First-principles data

formula  space group  theory  result
TaNi  P4/mmm  PBEsol  bulk modulus B_0 225 GPa
AgInSn  Ima2  TPSS  calculated bandgap energy 0.00 eV